Task: estimate the DFT-PBEsol result for In2SbSe (P4/mmm).
Answer: resistivity at 300 K of a square wire 8 nm wide 29.1 μΩ cm

Task: estimate the DFT-PBEsol result for Ga3Zn2Ni7 (Fmmm).
Answer: resistivity at 300 K of a square wire 8 nm wide 13.5 μΩ cm